compound & space group & system & functional & volume per atom [Å³/atom] \\
\hline
Na$_{2}$CuPS$_{4}$ & I-42m & - & r2SCAN & 22 \\
ordered Mg$_{0.5}$Cd$_{0.5}$Se & Pmn2$_{1}$ & - & r2SCAN & 25 \\
CsScS$_{2}$ & P6$_{3}$/mmc & - & LDA & 24 \\
KInC$_{2}$O$_{6}$ & R-3 & +0.8% biaxial strain in the (0001) plane & PET-MAD-S 1.6 (machine-learned potential) & 13 \\
Sr2InBiO6 & C2/m & - & PBEsol & 14 \\
ZnGa2SiP4 & I-42m & - & HISS & 19 \\
NaBaLaI$_{6}$ & P3 & - & HSE06 & 39 \\
MgTiRhAl & F-43m & - & LDA & 14 \\